Calculated properties

α-cristobalite SiO2(101) with 4.9 single silanols per nm², N atom (in C7H12HfNS; bonded to 2 C and Hf) of the adsorbed product of the step O-Hf(C5H5)(NMe2)2* + H2S → O-Hf(C5H5)(NMe2)(SH)* + HNMe2 (earlier: HfCp(NMe2)3 binds at O-H and loses NMe2 as HNMe2), coverage 0.61 per nm² | r2SCAN+rVV10 (remark: the product may have lower forms) | N-C bond length (min): 1.45 Å | longest N–C bond: 1.46 Å | nitrogen–hafnium bond length: 2.02 Å | height relative to the topmost heavy atom of the surface before adsorption: 1.9 Å